Within DFT-r2SCAN, InRhNiTi [I-4m2, no. 119] is found to have an electrons per atom (filled shells, In 5s) of 1.2, a band centre from the Fermi level (filled shells, In 5s) of -6.95 eV, an electrons per atom (filled shells, In 5p) of 2.5 and a band centre from the Fermi level (filled shells, In 5p) of -3.56 eV. Within DFT-r2SCAN, CaTiN2 [P4/nmm] is found to have an electron effective mass of 0.35 electron masses.